Simulation summary

Ba₂MnO₄ in Pnma was studied in r2SCAN meta-GGA, where its density ρ equals 5.64 g/cm³, its energy above the convex hull of competing phases equals 78 meV/atom and its cohesive energy (E_coh) equals 5.27 eV/atom.
perovskite FeTiO3 in Pnma was studied in r2SCAN+U, where its density ρ equals 4.97 g/cm³ and its energy above the convex hull of competing phases equals 63 meV/atom. In the lab, FeTiO3 (ilmenite, R-3) shows a density of 4.7 g/cm³ (specific gravity).
ZnSnSbP in Cc was studied in r2SCAN+rVV10, where its density ρ equals 5.31 g/cm³, its energy above the convex hull of competing phases equals 24 meV/atom and its cohesive energy (E_coh) equals 3.02 eV/atom.
pyrochlore yttrium hafnate in Fd3̄m was studied in r2SCAN meta-GGA, where its density ρ equals 7.51 g/cm³, its energy above the convex hull of competing phases equals 33 meV/atom and its cohesive energy (E_coh) equals 7.56 eV/atom.